Q: What does r2SCAN meta-GGA give for lithium interstitial in amorphous Ti38B25N37 (optimized from starting points in the largest free-volume pockets, avg. over sites) (remark: this method missed its lab check; a learned potential made the glass; other atoms move most in some hops; single hops understate the barrier to diffusion)?
A: The energy barrier of the most facile single hop is 1.23 eV and the solution energy at the transition state of the lowest-barrier hop (bulk Li reference) is 0.41 eV.

Q: What does r2SCAN+rVV10 give for the reaction N (adatom) + As (top layer) → N (top layer) + As (adatom) (incorporation of an adatom) on clean GaAs(110) (1.35 nm² cell)?
A: The net Bader charge of the N adatom is -1.15 e.